Calculated properties

Compound & Space group & Theory & Density [g/cm³] & Energy above competing phases [meV/atom] \\
\hline
LiV4O4F & P21/m & r2SCAN+U & 4.99 & 29 \\